1. monolayer HfSe2 contacted by Sn(100): r2SCAN+rVV10 unrelaxed separation energy per unit area 0.391 J m-2, interface distance d 3.28 Å, work function Φ of the contact 4.22 eV, ΔE_vac on adding the sheet 0.731 eV
2. interface of Zn0.3125Mg0.6875Se0.3125Te0.6875 with ZnMgTe (31.25% Zn) grown on MgS0.3125Te0.6875(001): HSE06+SOC conduction band step from Zn0.3125Mg0.6875Se0.3125Te0.6875 to Zn0.3125Mg0.6875Te 0.236 eV, valence band step from Zn0.3125Mg0.6875Te to Zn0.3125Mg0.6875Se0.3125Te0.6875 -0.141 eV, calculated bandgap of Zn0.3125Mg0.6875Se0.3125Te0.6875 2.43 eV, calculated bandgap of Zn0.3125Mg0.6875Te 2.53 eV
3. Sn(100)/TiSi2(001) (Cmcm) stack, fit 2: r2SCAN+rVV10 interfacial work of separation 1.32 J m-2, smallest cross-interface atomic separation 2.62 Å, Φ(Sn) − Φ(TiSi2) -0.427 eV
4. LiPd(10-10)/CsICl2(01-12) stack: r2SCAN+rVV10 smallest cross-interface atomic separation 2.20 Å, dipole potential step across the interface -0.541 eV
5. Cu2O(110)/DyNiSb(110) stack: r2SCAN+rVV10 interfacial work of separation 2.38 J m-2, smallest cross-interface atomic separation 2.20 Å, dipole potential step across the interface 0.0363 eV
6. Fe3C(110)/BaMg2As2(10-11) stack, fit 2: r2SCAN+rVV10 smallest cross-interface atomic separation 2.29 Å, dipole potential step across the interface 1.79 eV
7. Ti9Se2(010)/LaSn3(100) stack: r2SCAN+rVV10 interfacial work of separation 1.91 J m-2, smallest cross-interface atomic separation 2.87 Å, Φ(Ti9Se2) − Φ(LaSn3) -0.507 eV
8. I4/mcm Fe2B(101) on P-1 Mg2V2O7(010): r2SCAN+rVV10 with HSE06 band edges (remark: this method failed a lab check: a barrier's change between two metals on one substrate) electron injection barrier 0.596 eV, hole injection barrier 3.63 eV